ordered In<sub>0.8</sub>Al<sub>0.2</sub>Sb (space group #8) by PET-OMat-S (machine-learned potential) → heat of formation -0.1 eV per atom
Y<sub>2</sub>MnS<sub>4</sub> (space group #227), +3% uniaxial strain along [001], other dimensions held by HSE06 → largest single-site spin moment (m<sub>max</sub>) 4.346 μB